Computed values

Within PBEsol on HSE06 geometries, Ta on Hf's site next to Y on Hf's site in HfO2 in Pca21 (charge -1, spin 1/2, about C1 symmetry, nucleus: Hf with 7 O at 2.03 to 2.24 Å, 3.39 Å from the atom with the most spin) (remark: hardly checked against measurements for such a metal; the electron may be partly the host's own; the isotropic part lacks core polarization) is found to have a Hf-177 isotropic HFCC of 9.00 MHz and a ¹⁷⁷Hf anisotropic hyperfine parameter b (A∥ = a + 2b) of -0.41 MHz.
Within HSE06, V_O defect in the interface region of a-HfO₂ on a-Al₂O₃ (4.1 Å from interface 1 in a-HfO₂, coordinated by 3 Hf) (remark: one site in one model; this method missed its lab check) is found to have a vertical trap level ET − EV(a-HfO₂) for charge +1 → 0 of 4.52 eV, a relaxation energy after the vertical transition from charge +1 to 0 of 1.01 eV, a vertical trap level ET − EV(a-HfO₂) for charge 0 → +1 of 2.46 eV, a relaxation energy after the vertical transition from charge 0 to +1 of 1.05 eV and a ΔQ between the relaxed geometries of charge states +1 and 0 of 5.0 amu^½ Å.
the reaction Rh(cod)(Cp)* + O* → Rh(cyclo[CH2CH2CHCHCH2CHCHCH])(Cp)* + OH* on Rh(111) precovered with 7.6 O per nm² (1.57 nm² cell, cod: 1,5-cyclooctadiene) was studied in optB88-vdW//rev-vdW-DF2 (remark: the same calculation in rev-vdW-DF2 missed its lab check on clean surfaces' barriers; the layer rearranges into a higher form than its reference, and a lower one may exist; the layer has a lower arrangement that the search missed; the search may have missed a lower arrangement of the layer), where its E_act vs. separately adsorbed reactants equals 0.90 eV.
Co on Al's site in wurtzite AlN in P63mc (charge +2, no free-carrier scattering, 1e20 defects/cm³, averaged over directions) was studied in r2SCAN + T-matrix and Boltzmann transport (remark: this method missed its lab check on dopants that give free carriers), where its lattice thermal conductivity at 300 K with defect scattering from the mass difference only equals 219 W/m·K.
Within HISS, the W interstitial in cubic GaAs (total magnetic moment 1 μB for q = +1 and 0 μB for q = 0) is found to have a mass-weighted atomic displacement between the relaxed +1 and 0 charge states of 2.84 amu^½ Å and a maximum displacement of any atom between the q = +1 and q = 0 geometries of 0.15 Å.
a freestanding 2H-phase MoS₂ monolayer with one S atom replaced by C under 4% in-plane biaxial tension was studied in dielectric-dependent range-separated hybrid r2SCAN, where its most stable charge state for EF at midgap equals 0.00 e, its upper end of the range of stable charges equals 0.00 e and its smallest stable q (signed) equals -1 e.
polar orthorhombic ZrO₂ (space group Pca2_1) with 3.12% of the cations replaced by Y and 1.56% of the anions replaced by Cl (zero pressure, single Zr₃₁YO₆₃Cl SQS realization, uniform (no nucleation or domain walls) switching through the tetragonal phase) was studied in HSE06 on r2SCAN+rVV10 geometries (remark: not checked against measurements), where its polarisation switching barrier equals 47.2 meV per formula unit.
Within r2SCAN, Ru in Fm-3m (under [211] uniaxial tensile stress) (remark: past the first instability in r2SCAN) is found to have a transverse strain perpendicular to the loading direction and to [01-1] at 7.5% tensile strain of -1.2 %, a transverse strain perpendicular to the loading direction and to [01-1] at 10% tensile strain of -1.7 %, a transverse strain perpendicular to the loading direction and to [01-1] at 12.5% tensile strain of -2.1 %, a transverse strain perpendicular to the loading direction and to [01-1] at 15% tensile strain of -2.7 %, a transverse strain perpendicular to the loading direction and to [01-1] at 17.5% tensile strain of -3.3 % and a transverse strain perpendicular to the loading direction and to [01-1] at 19% tensile strain of -3.7 %.
Within PW6B95-D3(BJ)//ωB97X-D3(BJ), the gas-phase protolysis Al(CH3)2Cl + PH3 → Al(CH3)(PH2)Cl + CH4 is found to have a ΔH of reaction at 298 K of -47.6 kJ/mol.
Within rev-vdW-DF2, the band of the antisymmetric N-C stretch of CH3 bonded to N (one mode per cell) at the reacting site after the step SiMe3(NMe2) → SiMe3* + NMe2* on adsorbate-free α-Al₂O₃(0001) (simulation cell of 1.4 nm²) (remark: other bonds also changed, which the equation doesn't show; the product may have lower forms) is found to have a mean bond distance of the stretching bonds of 1.449 Å.
The band of the O-H stretch of hydrogen-bonded OH bonded to Si (the lower in wavenumber of 2 such; one mode per cell) at the reacting site after the step Hf-O-H* + ZnEt2 → Hf-O-ZnEt* + C2H6 (earlier: HfCl4 binds at O-H and loses Cl as HCl, then H2O replaces the grafted group's Cl with OH, releasing HCl (three times)) on OH-terminated α-cristobalite SiO₂(101) with 4.9 single Si-OH groups per nm² (simulation cell of 1.6 nm²) was studied in PBEsol (remark: not checked against measurements; another conformer than in r2SCAN+rVV10; the product may have lower forms; rough, from few k-points), where its integrated IR absorption intensity per cell, summed over both in-plane polarisations equals 2300 km/mol.
Within r2SCAN with semicore states, a Zn atom (bonded to 4 O at 1.93 to 2.09 Å) in amorphous In-Zn oxide (In:Zn = 2:1) (defect-free, quenched sample 8) (remark: such values missed their lab check; a learned potential made the glass) is found to have a ⁶⁷Zn quadrupolar coupling constant C_Q of 38.0 MHz.
Within PBEsol ΔSCF on r2SCAN+rVV10 geometries, a surface Co atom (bonded to H and 9 Co; level with the adsorbate-free surface's top heavy atom; one of 2 alike) beside the adsorbed product of the step BH3 → BH2* + H* on pristine Co(0001) (areal coverage of 1.19 per square nanometer) (remark: its lab check passed, but had no case like this; the product may have lower forms; about the mean of a spin-split line) is found to have a binding energy offset of the cobalt 2p3/2 photoemission peak from the substrate's own peak of -0.15 eV.
the reaction Al(N(CH₃)₂)2(EtCp)* → Al(N(CH₃)₂)2* + (EtCp)* on Al-terminated NiAl(100) was studied in RPBE//rev-vdW-DF2 (remark: an adsorbate's ring lies on the surface, and has nearly left its metal; the barrier may be far too high, as the path may not begin at the reactant's lowest pose; an earlier saddle may be higher; no saddle was found on the path), where its Ea along the proposed path (from the adsorbed reactant) equals 0.07 eV.
A C atom (bonded to H and 2 C; C-C 1.34 to 1.48 Å; one of 2 alike) of intact adsorbed aniline on bare Si(111), with adatoms and rest atoms (2×2) (coverage 0.65 per nm²) was studied in PBEsol ΔSCF on r2SCAN+rVV10 geometries (remark: the real surface's full reconstruction is left out; less sure, as electrons probably drifted into a level that the hole pulls down), where its C 1s BE (vs. E_vac of the adsorbate-free surface, one-point calibration to experiment) equals 288.90 eV.
Co on C's site in C in Fd-3m (charge -2, 3 unpaired electrons, no free-carrier scattering, 1e20 defects/cm³) was studied in r2SCAN + T-matrix and Boltzmann transport (remark: this method missed its lab check on dopants that give free carriers; leaves out scattering by the defect's spin or reorientation), where its phonon thermal conductivity at 300 K with mean free paths limited to 20 nm by boundary scattering equals 61.4 W/m·K, its phonon thermal conductivity at 300 K with mean free paths limited to 100 nm by boundary scattering equals 161 W/m·K and its phonon thermal conductivity at 300 K with mean free paths limited to 1000 nm by boundary scattering equals 302 W/m·K.
An O atom (bonded to 3 Ga at 1.80 to 2.00 Å) in amorphous GaZnO_x (Ga/Zn = 2/1) (quenched structure 5, no defects) was studied in r2SCAN with semicore states (remark: such values missed their lab check; a learned potential made the glass), where its C_Q (e²qQ/h) of ¹⁷O equals 5.10 MHz.
Within r2SCAN-D4/SMD//B3LYP-D4, the aqueous cleavage of the Si-C bond of Si(OSiH3)2(OH)-CH3 (a cluster model of a low-k organosilicate) by water (helped by ethylenediamine) (3 further explicit waters, etchant at 1 mol/L, associative path) (remark: this method missed its lab check; the change with temperature is unreliable) is found to have a log10(k_Eyring/s⁻¹) per bond at 80 °C with 1 mol/L etchant of -10.0.
Within RPBE//rev-vdW-DF2, the reaction Zn(Me-amd)(C2H5)* → Zn(C2H5)* + Me-amd* on Ni(111) (Me-amd: N,N'-dimethylacetamidinate) (remark: this method puts whole depositions too far uphill) is found to have a ΔrE for separately adsorbed species of -0.87 eV.
Within LAK on r2SCAN geometries, a Zn atom (bonded to 4 O; 3.84 Å from the defect) at an O vacancy holding one H (charge -1; as H on metal; the missing O was bonded to 3 In and 1 Zn; nearest metals In at 2.0 Å, In at 2.1 Å, Zn at 2.4 Å, Zn at 3.2 Å and Zn at 3.2 Å) in amorphous In-Ga-Zn oxide (In:Ga:Zn = 2:1:3) (remark: such values missed their lab check; a learned potential made the glass; it may ionize in a larger cell; metals trap two of the electrons, and in HSE06 such forms are almost never as stable as charge +1; includes a lasting rearrangement of the glass) is found to have a ⁶⁷Zn quadrupolar coupling constant C_Q of 22.2 MHz.
Within PBEsol, Pca2₁ ZrO₂ with 12.5% Gd on cation sites, compensated by vacancies on 3.12% of O sites (film orientation (001), biaxial strain +2%, one Zr₂₈Gd₄O₆₂ SQS, switching path: uniform, polar ↔ spacer layer swap) (remark: not checked against measurements; a more distorted form of the stress-free polar phase is lower) is found to have a polarisation switching barrier of 21.3 meV per formula unit, an energy of the polarization-reversed state with respect to the starting state, for a fixed dopant arrangement of 18.6 meV per formula unit and a spontaneous polarization Ps (half the switched charge along c) of 37.9 μC cm⁻².
Within PBEsol on r2SCAN geometries, Hf_Ta substitutional defect in amorphous Ru₃₇Ta₃₇N₂₆ (mean across local environments, one per site) (remark: not checked against measurements; a learned potential made the glass; only 2 sites gave a value) is found to have an E_f of the substitutional defect relative to bulk Hf and bulk Ta of -0.68 eV.
The reaction 1/2 I2(g) → I(surface) on ZrN(100) + 2.4 I/nm² (adsorbed on the bare surface) (cell area 0.84 nm²) was studied in r2SCAN+rVV10 (remark: not checked against measurements), where its coverage-averaged reaction energy, 0 → this coverage equals -2.70 eV and its average reaction energy from 1.2 per nm² to this coverage equals -2.58 eV.
Within r2SCAN, a substitutional Li impurity at the Ga site neighboring a substitutional Sc impurity at the Ga site in wurtzite GaN (charge -2, Cs symmetry, local vibrational mode: the 9th highest of 9, in a phonon gap) (remark: its lab check passed, but had no case like this) is found to have a harmonic wavenumber of 416 cm⁻¹, a harmonic frequency with ⁶Li replacing ⁷Li at the defect's Li site of 425 cm⁻¹ and a harmonic LVM frequency for ¹⁵N instead of ¹⁴N at one nitrogen located 2.05 Å from the defect lithium of 412 cm⁻¹.